Simulation summary

Compound	Space group	Case	Theory	Remark	Result
Nb2PtSi2	C2/m	neutral O interstitial, 30-atom cell	r2SCAN+rVV10	doubtful: the average over energy may be far from the value at the Fermi level itself, and can even change the other way	electronic density of states near the Fermi level (within about 0.4 eV) 0.410 states/eV per atom
Sn2GeTe2Se2	C2/m	-	r2SCAN meta-GGA	-	electronic density of states near the Fermi level (within about 0.4 eV) 0.359 states/eV per atom; Voigt–Reuss–Hill shear modulus 16.89 GPa; E_VRH 45.18 GPa; maximum zone-centre phonon frequency ω_max of the modelled cell 179.9 cm⁻¹; formation energy referenced to the C2/m phases of Sn2GeTe4 and Sn2GeSe4 23.15 meV/atom; ν_VRH 0.338
Pt5Ag7	Pm	neutral Pt on the Ag site (site 3 of 7), 36-atom cell	HSE06 hybrid DFT	-	electronic density of states near the Fermi level (within about 0.4 eV) 0.353 states/eV per atom
AlB2-type NbB2	P6/mmm	In substituting for Nb, 1 in 8	BLYP	-	electronic density of states near the Fermi level (within about 0.4 eV) 0.366 states/eV per atom